Calculated properties

Formula	Symmetry	Case	Method	Remark	Result	experiment
Nb₂WSiGe	Pmc2₁, no. 26	-	rev-vdW-DF2	doubtful: it includes the strain energy of another functional's geometry	mixing enthalpy with respect to P4/mbm Nb₂WSi₂ and P4/mbm Nb₂WGe₂ 2.274 meV/atom	-
TiTa₂Nb₂	C2/m, no. 12	-	PBEsol	-	θD from the mean sound velocity 255.1 K	-
Ti₆Ni₇(101̄1) slab	R3̄m, no. 166	8.1 Å slab	MEAM (force field)	-	surface energy σ 2.77 J/m^2	-
CaF₂	P6̄2m, no. 189	-	r2SCANh	-	computed largest energy gap near the Fermi level 8.920 eV; computed occupied-unoccupied gap 8.920 eV	CaF2 (fluorite, Fm-3m): band gap 12.2 eV (low temperature)
La₂Pt₂Au(101) slab	P4/mbm, no. 127	12.1 Å slab	PBEsol	doubtful	average DOS within approximately ±0.2 eV of the Fermi level 0.583 states/eV per atom	-
Hf₅IrGa₂	Fmmm, no. 69	Zr replacing Hf (6-fold site), substitution level 1/20	HSE06	doubtful: it includes the strain energy of another functional's geometry	substitution energy -0.12 eV	-
Ti₂W₅	R3̄m, no. 166	-	HSE06	-	bulk modulus B 257 GPa	-
MgTi₄O₈	I4̄m2, no. 119	neutral missing O atom (3-fold site), 26-site supercell	HSE06	doubtful: a missing or small moment may come from starting with too little spin, or none	average DOS within approximately ±0.4 eV of the Fermi level 0.233 states/eV per atom	-
Cs₂Po₅(001) slab	C2/m, no. 12	10.6 Å slab	vdW-DF-C09	-	ionization potential 3.01 eV	-
VGeSb	-	(100)-cut slab, approximately 7 Å thick, indexed in the unit cell of the ordered structure	LDA	-	work function φ 4.66 eV	-
TiTe₂	P6₃mc, no. 186	-	HSE06+D3(BJ)	doubtful: it includes the strain energy of another functional's geometry	formation energy per atom -0.79 eV per atom	TiTe2 (P-3m1): formation enthalpy -50.9 kcal/mol
ordered Cd₀.₂₅Hg₀.₅Zn₀.₂₅Te	P4̄2m, no. 111	-	HSE06	-	computed largest energy gap near the Fermi level 0.861 eV; computed occupied-unoccupied gap 0.861 eV	-
ordered W₀.₅Mo₀.₅S₀.₅Se₁.₅	-	In replacing W in a sheet, substitution level 1/6	MS0	-	maximum atom-resolved spin moment 0.521 μ_B	-
Y₄Au₃Zn	P4/mmm, no. 123	neutral antisite Au on the Zn sublattice, 32-site supercell	r2SCAN+SOC	-	average DOS within approximately ±0.4 eV of the Fermi level 0.589 states/eV per atom	-
V₂MoFe	Fm3̄m, no. 225	Ru replacing Fe, substitution level 1/8	r²SCAN	-	a-axis lattice constant 5.922 Å; average nearest-neighbor distance at the 8-coordinate dopant site 2.588 Å; relative change in mean atomic volume 0.939 %	-
LaYNi₄Sn₂(112̄0) slab	P6̄m2, no. 187	8.7 Å slab	HSE06	doubtful: it includes the strain energy of another functional's geometry	surface energy σ 1.35 J/m^2	-
marcasite-type RuN₂(001) slab	-	4.0 Å slab	r2SCAN+SOC	-	surface energy σ 1.78 J/m^2	-
NbMo₃Al₂C₂	P3m1, no. 156	neutral antisite Al on the Mo sublattice (site 3 of 3), 32-site supercell, all Δμ = 0 relative to the elemental phases	r²SCAN	-	defect formation enthalpy ΔHf 0.95 eV	-
LiS	Fmmm, no. 69	-	BLYP	-	directional harmonic mean hole mass ⟨1/mh*⟩⁻¹ 0.814 m_0	-
ordered Na₀.₂₅Li₀.₇₅AuBr₂	R3̄m, no. 166	-	PET-OMat-S (machine-learned potential)	-	formation energy per atom -0.92 eV per atom	-
L10 AuCu	-	Co replacing Cu, substitution level 1/16	mBEEF	-	average DOS within approximately ±0.4 eV of the Fermi level 0.284 states/eV per atom; net spin magnetic moment per cell 2.028 μ_B; maximum atom-resolved spin moment 1.989 μ_B	-
Fe₈Ga	I4/mmm, no. 139	neutral antisite Ga on the Fe sublattice (14-fold site), supercell of 27 atoms, under gallium-rich conditions	HSE06	doubtful: it includes the strain energy of another functional's geometry	defect formation enthalpy ΔHf -0.07 eV	-
CrPt₂Ni	I4̄m2, no. 119	Ag replacing Ni, substitution level 1/8	PBEsol	-	a-axis lattice constant 3.732 Å; lattice constant c 7.702 Å; average nearest-neighbor distance at the 12-coordinate dopant site 2.721 Å; relative change in mean atomic volume 1.571 %	-
ordered Ba₀.₅Sr₀.₅WO₄(100) slab	I4̄m2, no. 119	7.8 Å slab	HISS+SOC	-	ionization potential 8.99 eV	-